First-principles data

Calculations on wurtzite AlN doped with 25% Sc on the cation sites ((0001) film, biaxial strain ε = -2%, one Al<sub>36</sub>Sc<sub>12</sub>N<sub>48</sub> quasirandom cell, lowest-lying unconstrained +P to −P path found, 48 f.u.) with LDA (remark: not checked against measurements) yield a polarisation switching barrier of 87.2 meV per formula unit. Calculations on Pca2₁ HfO<sub>2</sub> with 3.12% Sr on cation sites, compensated by vacancies on 1.56% of O sites (biaxially strained (-1%) (001) film, single Hf<sub>31</sub>SrO<sub>63</sub> SQS, coherent polarization reversal, O-crossing path through Pbcm (cation planes traversed)) with HSE06 on r2SCAN+rVV10 geometries (remark: not checked against measurements) yield a polarisation switching barrier of 179.0 meV per formula unit. Calculations on polar orthorhombic (Pca21) HfO2 with Gd on 6.25% of the cation sites, Sc on 6.25% of the cation sites and compensating vacancies on 3.12% of the O sites (stress-free, one quasi-random Hf28Gd2Sc2O62 cell, uniform polarization reversal through the tetragonal structure) with LDA (remark: not checked against measurements) yield a polarisation switching barrier of 39.0 meV per formula unit, a total energy change on polarization reversal with the dopant configuration frozen of 20.9 meV per formula unit and a ½ΔP on switching, c-axis component of 46.8 μC/cm². With HSE06 on r2SCAN+rVV10 geometries, we obtain for polar orthorhombic (Pca21) ZrO2 with Ca on 3.12% of the cation sites and compensating vacancies on 1.56% of the O sites ((111) film at -2% biaxial strain, one quasi-random Zr31CaO63 cell, uniform polarization reversal with oxygen crossing the cation planes, through Pbcm) (remark: not checked against measurements) a polarisation switching barrier of 150.5 meV per formula unit. With r2SCAN+rVV10, we obtain for polar orthorhombic HfO<sub>2</sub> whose cation sites are 3.12% Y and 3.12% Gd, with 1.56% of the O sites vacant to compensate (σ = 0, Hf<sub>30</sub>YGdO<sub>63</sub> SQS (one configuration), homogeneous P reversal through Pbcm, O anions traversing the metal planes) (remark: not checked against measurements) a polarisation switching barrier of 161.6 meV per formula unit, a total energy change on polarization reversal with the dopant configuration frozen of 3.2 meV per formula unit and a ½ΔP on switching, c-axis component of 67.0 μC/cm². Calculations on wurtzite Al<sub>0.75</sub>Sc<sub>0.25</sub>N doped with 8.33% Y on the cation sites ((0001) film, biaxial strain ε = +3%, one Al<sub>32</sub>Sc<sub>12</sub>Y<sub>4</sub>N<sub>48</sub> quasirandom cell, lowest-lying unconstrained +P to −P path found, 48 f.u.) with LDA (remark: not checked against measurements) yield a polarisation switching barrier of 37.2 meV per formula unit. With r2SCAN+rVV10, we obtain for Pca2₁ Hf<sub>0.5</sub>Zr<sub>0.5</sub>O<sub>2</sub> with 3.12% Ca on cation sites, compensated by vacancies on 1.56% of O sites ((111) film, biaxial strain ε = 0%, one Zr<sub>16</sub>Hf<sub>15</sub>CaO<sub>63</sub> quasirandom cell, lowest-lying unconstrained +P to −P path found, 32 f.u.) (remark: not checked against measurements) a polarisation switching barrier of 44.3 meV per formula unit. With GGA-PBEsol, we obtain for Pca2₁ HfO<sub>2</sub> with 3.12% Mg on cation sites, compensated by vacancies on 1.56% of O sites (biaxially strained (0%) (001) film, single Hf<sub>31</sub>MgO<sub>63</sub> SQS, coherent polarization reversal by exchange of the polar and nonpolar spacer layers) (remark: not checked against measurements) a polarisation switching barrier of 50.4 meV per formula unit, a total energy change on polarization reversal with the dopant configuration frozen of 18.2 meV per formula unit and a ½ΔP on switching, c-axis component of 51.4 μC/cm². Calculations on polar orthorhombic (Pca21) HfO<sub>2</sub> with 75% Zr on the cation sites, the dopants filling adjacent cation planes in turn, normal to the b axis (stress-free Zr<sub>24</sub>Hf<sub>8</sub>O<sub>64</sub> supercell, uniform ferroelectric switching through the tetragonal phase) with r²SCAN (remark: not checked against measurements) yield a polarisation switching barrier of 50.8 meV per formula unit, a total energy change on polarization reversal with the dopant configuration frozen of -0.1 meV per formula unit and a ½ΔP on switching, c-axis component of 51.9 μC/cm². With LDA, we obtain for polar orthorhombic (Pca21) Hf0.5Zr0.5O2 with Pb on 3.12% of the cation sites and compensating vacancies on 1.56% of the O sites (stress-free, one quasi-random Zr16Hf15PbO63 cell, uniform polarization reversal with oxygen crossing the cation planes, through Pbcm) (remark: not checked against measurements) a polarisation switching barrier of 140.8 meV per formula unit, a total energy change on polarization reversal with the dopant configuration frozen of 0.8 meV per formula unit and a ½ΔP on switching, c-axis component of 65.1 μC/cm². Calculations on w-AlN with 6.25% Zr and 2.08% compensating vacancies on the cation sublattice (stress-free, one Al<sub>44</sub>Zr<sub>3</sub>N<sub>48</sub> SQS, most favourable unconstrained ferroelectric reversal path identified in a cell of 48 f.u.) with LDA (remark: not checked against measurements) yield a polarisation switching barrier of 79.2 meV per formula unit. Calculations on Pca2₁ HfO<sub>2</sub> with 3.12% Ca on cation sites, compensated by vacancies on 1.56% of O sites (stress-free, one Hf<sub>31</sub>CaO<sub>63</sub> SQS, most favourable unconstrained ferroelectric reversal path identified in a cell of 32 f.u.) with HSE06 on r2SCAN+rVV10 geometries (remark: not checked against measurements) yield a polarisation switching barrier of 65.5 meV per formula unit. With GGA-PBEsol, we obtain for w-GaN:Sc with Sc at 50% of cation sites, located in every other (0001) cation plane (zero stress, Ga<sub>24</sub>Sc<sub>24</sub>N<sub>48</sub> supercell, lowest-energy unconstrained polarization switching path found for 48 formula units) (remark: not checked against measurements) a polarisation switching barrier of 62.6 meV per formula unit. With HSE06 on r2SCAN+rVV10 geometries, we obtain for Pca2₁ HfO<sub>2</sub> with 3.12% Ca on cation sites, compensated by vacancies on 1.56% of O sites (biaxially strained (-1%) (001) film, single Hf<sub>31</sub>CaO<sub>63</sub> SQS, coherent polarization reversal, O-crossing path through Pbcm (cation planes traversed)) (remark: not checked against measurements) a polarisation switching barrier of 184.7 meV per formula unit. With r²SCAN, we obtain for polar orthorhombic (Pca21) ZrO2 with Ge on 6.25% of the cation sites (stress-free, one quasi-random Zr30Ge2O64 cell, lowest unconstrained path found for polarization reversal in 32 formula units) (remark: not checked against measurements; the path passes a structure below both polar states) a polarisation switching barrier of 4.6 meV per formula unit. With r²SCAN, we obtain for polar orthorhombic Hf<sub>0.5</sub>Zr<sub>0.5</sub>O<sub>2</sub> whose cation sites are 6.25% La and 6.25% Y, with 3.12% of the O sites vacant to compensate (σ = 0, Hf<sub>14</sub>Zr<sub>14</sub>La<sub>2</sub>Y<sub>2</sub>O<sub>62</sub> SQS (one configuration), homogeneous P reversal through Pbcm, O anions traversing the metal planes) (remark: not checked against measurements) a polarisation switching barrier of 165.7 meV per formula unit, a total energy change on polarization reversal with the dopant configuration frozen of 36.2 meV per formula unit and a ½ΔP on switching, c-axis component of 70.6 μC/cm².